Calculated properties

crystal, symmetry, functional, electron effective mass [m0]
Al₅NP₃As, R3m, HSE06, 0.23
NaIrS₂, R3̄m, LDA, 0.34
Mg₄Hg₂Se₂TeS₃, C2, WC, 0.14
Ba₂SrMn₂O₈, R3̄m, r2SCAN, 1.63